* W₄Mo₃ (R3̄m, rhombohedral): r2SCAN+D3(BJ)+SOC volume 15.6 Å³ per atom
* WTe₃Se₈ (R3̄m, rhombohedral), at a pressure of 4 GPa: SCAN+rVV10 density of states within about 0.4 eV of the Fermi level 0.369 states/eV per atom
* TiGe₂ (I4/mmm, tetragonal): HSEsol (remark: without LO-TO splitting) top optical phonon 213 cm⁻¹
* RbScTe2 (P63/mmc), +1.6% biaxial strain in the (0001) plane: DFT-LDA volume 32.0 Å³ per atom
* Hf₅S₃Se₅Te₂ (P3m1, trigonal): rVV10 (remark: without LO-TO splitting) top optical phonon 296 cm⁻¹
* Li2ZnAsS4 (I-42m): WC (remark: doubtful: it includes the strain energy of another functional's geometry) energy of formation -0.65 eV per atom
* SrMgZnSi₂ (I4̄m2, tetragonal): OFR2 energy of formation -0.34 eV per atom
* CoNi₃Cu₈ (P3̄m1, trigonal): EAM (force field) elastic Debye temperature 389.3 K
* SrGdO4 (Cm): HSE06 hybrid DFT (remark: doubtful: the cells may be in different spin or electronic states, so their differences needn't come from the stated change; without LO-TO splitting) top optical phonon 1286 cm⁻¹
* MgPt₂In (Cmcm, orthorhombic): SevenNet-0 (machine-learned potential) lowest optical phonon at the zone centre (negative if imaginary) 46.64 cm⁻¹
* Hg₄SSe₂Te (R3m, rhombohedral): HSE06 hybrid DFT energy of formation -0.27 eV per atom
* CaLaRu₂Sn₂ (P4mm, tetragonal), +4.5% equibiaxial strain in (001), other strain components zero: HSE12s computed band gap 0.00 eV